Calculated properties

B2SbN (P-4m2) by DFT (PBE) → DOS within ~0.2 eV of E_F 0.341 states/eV per atom, mean magnitude of the group velocity on the Fermi surface 6.454 10⁵ m/s
YCuCoP2 (I-4m2), under uniaxial strain of -4.5% in the [001] direction, other dimensions fixed by DFT (PBE) → DOS within ~0.2 eV of E_F 0.338 states/eV per atom, elastic strain energy 22.08 meV/atom, applied uniaxial stress (σ > 0 for tension) -11.44 GPa
CsNaCd8Bi6 (Pmmm), ε_biax = +1.5% in the (001) plane by DFT (PBE) → mean atomic volume 33.8 Å^3/atom
Sc5GaN6 (C2/m) by DFT (PBEsol) → polycrystalline shear modulus in the Voigt-Reuss-Hill approximation 143.9 GPa, isotropic Young's modulus in the Voigt–Reuss–Hill (VRH) scheme 352.1 GPa, ν (Hill average) 0.223, isotropic aggregate V_P 9.164 km s⁻¹, transverse sound velocity v_t of the polycrystalline aggregate 5.470 km s⁻¹
MgZn5O6 (P3m1), uniaxial strain ∥ [1-100]: +2% by HSE06@PBE → calculated bandgap energy 2.77 eV
ordered Ge0.5Si2.5N4 (I-4), uniaxial strain ∥ [110]: -1% by GFN1-xTB (tight binding) → elastic strain energy 0.923 meV/atom, applied uniaxial stress (σ > 0 for tension) -2.760 GPa
Na2SnWO6 (R-3), ε_biax = +1.5% in the (0001) plane by DFT (PBEsol) → mean atomic volume 12.0 Å^3/atom
Pb2SnTiO6 (P4mm), -1.2% uniaxial strain along [110] by DFT (PBE) → mean atomic volume 13.9 Å^3/atom